Calculated properties

Calculations on Ca substituting for Pd in pyrite-type PdN2 in Pa-3 (1 in 8) with r2SCAN yield an a-axis length of 5.098 Å, a doped-site bond distance d_avg, averaged over the 6 nearest neighbours of 2.389 Å and a ΔV/V (per-atom volumes) of 4.415 %.
With WC, we obtain for rubidium cobalt fluoride (Rb2CoF6) in Fm-3m, #225 (remark: doubtful: the run may have ended in a false, metastable or unconverged electronic or spin state) a calculated VBM–CBM gap of 0.2 eV.
Calculations on alpha-MoB2 in P6/mmm with rSCAN yield a N(E) within ~0.4 eV of EF of 0.485 states/eV per atom.
Calculations on neutral antisite Zn on the Cd sublattice (next to 1 S and 3 Se) in Cd1 S3 Se1 Zn3 in P3m1, #156 (48-atom cell, from the pure elements) with PET-OMat-S (machine-learned potential) yield a ΔEf of -0.5 eV.
Calculations on O8 Si1 Sn3 in Immm, #71 with LDA yield a me* of 0.23 m_e.
With TASK, we obtain for a Mn atom occupying a vanadium lattice site (site 1 of 3) in titanium vanadium aluminum nitride (Ti5V3Al2N6) in P3m1, #156 (11.1% Mn) (remark: doubtful: the cells may be in different spin or electronic states, so their differences needn't come from the stated change) a N(E) within ~0.4 eV of EF of 0.428 states/eV per atom.
Calculations on tungsten ruthenium boride (W2RuB2) in P4/mbm, #127 with PBEsol yield a N(E) within ~0.4 eV of EF of 0.574 states/eV per atom.
Calculations on the (110) surface of bcc Fe in Im-3m (7.9 Å film) with PBEsol yield a N(E) within ~0.2 eV of EF of 1.236 states/eV per atom, a spin polarization near the Fermi level of 21.96 %, a highest spin magnetic moment among all atomic sites of 2.417 μ_B, a MCA energy (positive for easy-axis anisotropy) of 0.134 meV atom⁻¹, a MAE per unit area of the film (positive for easy axis) of 1.572 mJ/m² and a M_orb for the most magnetic atomic species of 0.046 μ_B.
With HSE06, we obtain for a neutral missing Sc atom in scandium bismuth oxide (Sc6BiO12) in R-3, #148 (38-atom cell) (remark: doubtful: the cells may differ in a second way, such as a distortion that only some of them made, so their differences needn't come from the stated change) a N(E) within ~0.4 eV of EF of 0.242 states/eV per atom.
With r²SCAN+SOC, we obtain for a (010) slab of Y-Rh-Cu compound Y6Rh5Cu in Cmmm, #65 (14.3 Å film) a N(E) within ~0.2 eV of EF of 0.572 states/eV per atom.
Calculations on magnesium cadmium zinc selenide (MgCdZnSe3) in Imm2, #44 with PET-OMat-S (machine-learned potential) yield a softest optical mode frequency at q = 0 (negative if unstable) of 47.48 1/cm.
Calculations on a (100) slab of yttrium scandium nitride (YSc2N3) in P21/m, #11 (5.6 Å film) with HSE06 yield a valence band maximum below the vacuum level of 3.3 eV.
With HISS, we obtain for a (100) slab of TlSe-type InGaTe2 (16.5 Å film) a calculated minimum direct energy gap of 0.604 eV.
Calculations on a (110) slab of Pt-Pd compound Pt5Pd in P4/mmm, #123 (7.8 Å film) with HSE06 yield a calculated VBM–CBM gap of 0.0 eV.
Calculations on SrCaGe4O10 in P1 with evGW0@r²SCAN yield an onset energy of strong light absorption (abs. coeff. 10/μm) of 6.280 eV, an optical reflectivity at a wavelength of 589 nm of 8.741 %, a real part of the complex refractive index at 589 nm of 1.839, an extinction coefficient at 589 nm of 0.000, a real part of the complex refractive index at 193 nm of 2.169 and an extinction coefficient at 193 nm of 0.176.
Calculations on a neutral Ga vacancy in Ga2TaSbO8 in Cmmm (24-atom cell, from the pure elements) with MACE-MPA-0 (machine-learned potential) yield a ΔEf of 9.6 eV.